Simulation summary

TiO₂-B (100) surface, 11.5 Å film by LDA -> surface energy 0.95 J/m2 [measured: TiO2 (rutile, P42/mnm): mean surface energy = 2.2 J/m² (calorimetry)]
orthorhombic MgGeN₂ (010) surface, 16.6 Å film by PBE+D3 (remark: doubtful: it includes the strain energy of another functional's geometry) -> surface energy 2.06 J/m2
Sc₂Al (11-20) surface [P6₃/mmc, no. 194], 9.8 Å film by PBE -> surface energy 1.26 J/m2
ordered WGe₀.₅Si₁.₅ (010) surface [Amm2, no. 38], 6.9 Å film by PBEsol -> surface energy 2.35 J/m2
bcc Fe (110) surface [Im-3m, no. 229], 5.9 Å film by r2SCAN (remark: doubtful: it includes the strain energy of another functional's geometry) -> surface energy 2.42 J/m2 [measured: Fe (α (bcc), Im-3m): mean surface energy = 2.2 J/m²]
NiMn [R-3m], (10-10) surface, 6.3 Å film by r2SCAN (remark: doubtful) -> surface energy 3.02 J/m2
WMo2Si6 [Immm], (001) surface, 14.4 Å film by PBEsol -> surface energy 2.94 J/m2
β-MgPd3 [Pm-3m], (111) surface, 9.0 Å film by MACE-MPA-0 (machine-learned potential) -> surface energy 1.23 J/m2
InGaAl2N4 [Cm], (010) surface, 4.8 Å film by SevenNet-0 (machine-learned potential) -> surface energy 1.60 J/m2
ordered Ge₀.₅Si₀.₅O₂ (001) surface [P2₁, no. 4], 14.3 Å film by PBE -> surface energy 1.46 J/m2
ordered Sc₀.₅In₀.₅N (11-20) surface [P3m1, no. 156], 3.5 Å film by PBEsol -> surface energy 1.41 J/m2
YScInN₃ (010) surface [Imm2, no. 44], 7.0 Å film by r2SCAN -> surface energy 1.10 J/m2
hcp Ru [P63/mmc], (10-10) surface, 11.7 Å film by PBEsol -> surface energy 3.40 J/m2
ZrPtSi₂ (100) surface [Pmn2₁, no. 31], 8.1 Å film by r2SCAN -> surface energy 1.21 J/m2
B1 MnO (110) surface, 4.7 Å film by PET-OMat-S (machine-learned potential) (remark: not the ground state) -> surface energy 1.48 J/m2
AuGa (001) surface [Pnma, no. 62], 12.6 Å film by PBEsol+D3 (remark: doubtful: it includes the strain energy of another functional's geometry) -> surface energy 1.52 J/m2
tetragonal Sr₂NiWO₆ (100) surface, 11.2 Å film by CHGNet 0.3.0+D3(BJ) (machine-learned potential) (remark: not the ground state) -> surface energy 1.38 J/m2
zinc-blende CdTe [F-43m], (110) surface, 4.6 Å film by vdW-DF (remark: doubtful: it includes the strain energy of another functional's geometry) -> surface energy 0.24 J/m2
FeNiB₂ (010) surface [Amm2, no. 38], 7.1 Å film by PET-OMat-S (machine-learned potential) -> surface energy 2.85 J/m2
HfO2 [P42/nmc], (100) surface, 10.8 Å film by PBEsol (remark: doubtful: it includes the strain energy of another functional's geometry) -> surface energy 1.15 J/m2
InScZnO₄ (11-20) surface [R3m, no. 160], 8.5 Å film by PBEsol -> surface energy 1.12 J/m2
HfTa (11-20) surface [R-3m, no. 166], 6.1 Å film by PBE (remark: doubtful: it includes the strain energy of another functional's geometry) -> surface energy 2.01 J/m2
CoNiSi4 [P4/mmm], (101) surface, 9.3 Å film by LDA (remark: doubtful: it includes the strain energy of another functional's geometry) -> surface energy 1.63 J/m2
ordered Sn₀.₅Ge₀.₅S₀.₅Se₀.₅ (11-20) surface [R3m, no. 160], 8.0 Å film by LDA (remark: doubtful: it includes the strain energy of another functional's geometry) -> surface energy 0.42 J/m2